- Mo2ScNaO8 (space group P-3m1): HSE theoretical least direct gap 5.20 eV, theoretical band gap with spin-orbit coupling 5.18 eV